formula & method & remark & transition-state energy relative to the separately adsorbed reactants [eV] \\
\hline
surface reaction Al(C$_2$H$_5$)$_3$Cl_ads + Cu_ads → Al(C$_2$H$_5$)$_2$Cl_ads + Cu(C$_2$H$_5$)_ads on Al-terminated θ-CuAl$_2$(001) & RPBE//rev-vdW-DF2 & the surface itself rearranges; the path may rise further; only an estimate, as no saddle converged & 0.41 \\